Calculated properties

TS4 of Si-N bond breaking in SiF$_{3}$-NHCH$_{3}$ (SiCN cluster model) by F⁻ anion in water, 3 further explicit waters, etchant at 1 mol/L, associative path; at this point: Si-N breaks by ωB97M-V/SMD//B3LYP-D4 -> Si(central)–N(leaving) Wiberg index 0.05, q$_{IAO}$(central Si) 2.04 e, leaving N atom charge (IAO) -0.69 e
SiH$_{3}$ on acac-precovered Mo(110) (1.7 acac/nm²), 1.75 nm² cell, acac: acetylacetonate by rev-vdW-DF2 (remark: an adsorbed state may be short-lived; the search may have missed a lower arrangement of the layer) -> q$_{ads}$ (Bader) -0.58 e, change in work function due to adsorption 0.04 eV, wavenumber of the stiffest harmonic adsorbate mode 2078 1/cm
wurtzite gallium nitride in P6$_{3}$mc, No. 186, defect pair of a Ga-site vacancy and a substitutional In impurity at the Ga site, charge 0, spin 3/2, about Cs symmetry, nucleus: N with 3 Ga at 1.94 Å, with the most spin by HSE -> p-projected spin magnetization within the atom's PAW sphere 0.524 electrons
amorphous In-Ga-Zn oxide (In:Ga:Zn = 3:2:1), O atom (bonded to 3 In and 1 Ga; 2.99 Å from the defect) (the lower in coupling of 2 such) at an O vacancy (charge 0; the missing O was bonded to 3 In and 1 Ga; nearest metals In at 1.9 Å, In at 2.1 Å, In at 2.4 Å, Ga at 2.4 Å and Ga at 3.7 Å) by r²SCAN (remark: such values missed their lab check; a learned potential made the glass; it may ionize in a larger cell) -> C_Q (e²qQ/h) of ¹⁷O -2.08 MHz, quadrupole asymmetry parameter η 0.78